DFT results

formula  symmetry  case  method  remark  isotropic component of the ¹⁷⁷Hf hyperfine tensor [MHz]  dipolar ¹⁷⁷Hf hyperfine coupling constant T (A∥ = a_iso + 2T) [MHz]
monoclinic HfO2  P21/c  Ca on Hf's site next to F on O's site, charge 0, spin 1/2, on the O site with 3 Hf at a mean 2.08 Å, about C1 symmetry, nucleus: Hf with 7 O at 2.04 to 2.26 Å, 4.01 Å from the atom with the most spin  DD-PBE0 on HSE06 geometries  this charge is never the stable one; the isotropic part lacks core polarization  8.37  3.46
HfZrO4  Pc  Ga on Hf's site next to a vacancy of O, polar orthorhombic phase, Hf and Zr in alternate (001) planes, charge +2, spin 1/2, on the O site with 2 Hf and 1 Zr at a mean 2.11 Å, about C1 symmetry, nucleus: Hf with 7 O at 2.01 to 2.41 Å, 2.41 Å from the atom with the most spin  PBEsol on HSE06 geometries  the isotropic part lacks core polarization  -9.34  -0.48